[r2SCAN meta-GGA] Ta₂HfO₇ (space group C2/c): cell volume per atom = 12.2 Å³/atom
[DFT (PBEsol)] HfZrPd (space group P4/nmm): bulk elastic modulus = 130 GPa
[r2SCAN meta-GGA] CsZr3CoAs2S2 (space group R-3m): formation energy from the elements = -1.35 eV per atom
[r2SCAN meta-GGA] AlNb₄Sb₂ (space group I4/mcm): magnetic moment per atom = 0.00 μB per atom
[r2SCAN meta-GGA] BiTi₂Sb₃ (space group Fmm2), (101) slab: surface energy γ = 0.78 J m⁻²
[r2SCAN meta-GGA] Pd₁₆Hf₅ScSi₇ (space group P4/mmm): cell volume per atom = 15.3 Å³/atom
[r2SCAN meta-GGA] KAu4In6 (space group P-6m2), (11-20) surface: E_vac − EF = 3.86 eV
[r2SCAN+rVV10] Cd₆Si₂As₅I₅ (space group C2), (201̄) slab: surface energy γ = 0.38 J m⁻²
[r2SCAN meta-GGA] Mg2In4SeS7 (space group Cm): formation energy from the elements = -1.02 eV per atom
[r2SCAN meta-GGA] TaCu₅Nd₂Ba₄O₁₄ (space group P4/mmm) (remark: 4f moments left out): maximum on-site magnetic moment = 0.51 μB, magnetisation μ0M = 0.00 T, absolute spin polarisation at the Fermi level = 0.00 %, energy advantage of parallel spin alignment over the best alternative arrangement = -66 meV per magnetic atom
[r2SCAN meta-GGA] Zr₇In₂N₈ (space group P6̄m2): magnetic moment per atom = 0.00 μB per atom
[r2SCAN meta-GGA] NbO(PO₄) (niobium oxyphosphate) (space group Pna2₁), (100) slab: IP = 8.78 eV
[r2SCAN+rVV10] CsGe₂SiP₃ (space group Pnma): density ρ = 3.82 g/cc, cohesive energy = 3.82 eV per atom
[r2SCAN+rVV10] TlIn2F7 (space group Cmmm), (110) surface, another cut (remark: may be polar): surface energy γ = 1.15 J m⁻²
[r2SCAN meta-GGA] Ni₁₆Lu₆Ge₇ (space group Fm3̄m): formation energy from the elements = -0.57 eV per atom
[a learned potential, on slabs that it relaxed and DFT didn't] Si₃N₄ (silicon nitride) (space group C2/m): average surface energy of the equilibrium crystal shape from slabs relaxed with a machine-learned potential rather than DFT = 2.04 J m⁻², relative area of the predominant {hkl} family on the equilibrium crystal shape (ECS), from MLIP-optimized slabs without DFT reoptimization = 41 %, Wulff shape flatness (MLIP-relaxed slabs, no DFT relaxation) = 1.74, elongation of the Wulff construction from slabs optimized with a machine learning interatomic potential but not with DFT = 1.02, Wulff particle sphericity Ψ (surface slabs relaxed by a machine-learning force field, not DFT) = 0.87